Calculated properties

* Ca₄Cu₂Ga₃ (space group No. 12): r2SCAN states at the Fermi level 0.51 per eV per atom
* La₂Pt₃GaAl₄ (space group No. 115): r2SCAN states at the Fermi level 0.63 per eV per atom
* Sr2Pd6AlSi (space group C2/m): r2SCAN states at the Fermi level 0.32 per eV per atom
* Y₂RhIrGa (space group No. 44): r2SCAN states at the Fermi level 0.50 per eV per atom
* La₂MgNiBi (space group No. 123): r2SCAN+rVV10 states at the Fermi level 0.50 per eV per atom
* Ni₃MnTe₈ (space group No. 12): r2SCAN+rVV10 states at the Fermi level 0.49 per eV per atom
* CaCuZn3 (space group Cmcm): r2SCAN states at the Fermi level 0.45 per eV per atom
* V₂WCr (space group No. 225): r2SCAN states at the Fermi level 0.70 per eV per atom
* CaLaPd5Si2 (space group P4/mmm): r2SCAN states at the Fermi level 0.42 per eV per atom
* NiPt (space group No. 26): r2SCAN states at the Fermi level 0.99 per eV per atom
* Rh7Zn5B3 (space group Pmma): r2SCAN states at the Fermi level 0.29 per eV per atom
* rock-salt dysprosium monoselenide: r2SCAN states at the Fermi level 0.47 per eV per atom
* tantalum(IV) selenide (space group No. 2): r2SCAN+rVV10 states at the Fermi level 0.28 per eV per atom
* LaPt₂Au₃ (space group No. 44): r2SCAN states at the Fermi level 0.18 per eV per atom
* MoCo3Al2 (space group P4/mmm): r2SCAN states at the Fermi level 0.35 per eV per atom
* Pt2MnGa (space group P4/mmm): r2SCAN states at the Fermi level 0.20 per eV per atom